First-principles data

HSE06 on r2SCAN geometries run on low-density amorphous InGaZnO4 (5.53 g/cm³), Ga atom (bonded to 4 O at 1.82 to 1.91 Å), defect-free, melt-quenched sample 2 (remark: such values missed their lab check; a learned potential made the glass) finished: quadrupole coupling C_Q of ⁷¹Ga = -17.3 MHz